Computed values

Within PBEsol, Mg4Ga2AsPN8 (space group Pm, no. 6) is found to have a volume of 11 Å³ per atom.
ordered Hf0.25Zr0.75N (space group Pm-3m, no. 221) was studied in PBEsol, where its volume equals 12 Å³ per atom.
Within HSE06, lithium zirconium selenide (LiZrSe2) (space group P-3m1, no. 164) is found to have a volume of 20 Å³ per atom.
sodium silver fluoride (NaAgF6) (space group R-3, no. 148) was studied in r²SCAN, where its volume equals 14 Å³ per atom.